Calculated properties

| compound | space group | case | theory | result |
|---|---|---|---|---|
| NaCa7Cu6O12Cl4 | Amm2 | - | r2SCAN+rVV10 | weighted surface energy of the Wulff shape 0.54 J m-2; largest {hkl} Wulff area fraction 69 %; flatness of the Wulff construction 4.59; particle elongation (Gibbs–Wulff construction) 1.02; sphericity Ψ of the equilibrium particle shape 0.64; energy of formation for a particle 5 nanometres in size -2.022 eV atom⁻¹ |
| RhAlBiYO6 | P-1 | - | r²SCAN | calculated density 7.76 g/cc; energy above the convex hull of competing phases 54 meV/atom; cohesive energy 5.57 eV atom⁻¹ |
| In3As5O12 | I-43m | - | HSE06 | computed smallest valence-to-conduction band separation at the same k-point 3.71 eV; computed band-gap energy (incl. SOC) 3.71 eV |
| Y2K2S3 | R-3m | - | rev-vdW-DF2 | calculated density 2.95 g/cc; energy above the convex hull of competing phases 26 meV/atom; DOS at EF 0.31 per eV per atom |
| (10-12)-oriented NbYN2 surface | P63/mmc | - | r²SCAN | electron work function 3.47 eV |
| Ba24Co7O40C | P-4m2 | - | r2SCAN+U | net magnetic moment μ 0.07 μ_B/atom |
| In4Sc6CuAg4Li5O20 | C2/m | - | a fit to the RPA's screening (on r2SCAN's bands) | screening wavenumber 1.39 Å⁻¹ |
| PtMo2W6Ta8C8N7 | P-6m2 | rich: C | PBEsol | γ (most stable face and termination, C-rich limit) 2.25 J m-2; Φ (lowest-energy face, lowest-energy termination, C-rich limit) 4.98 eV |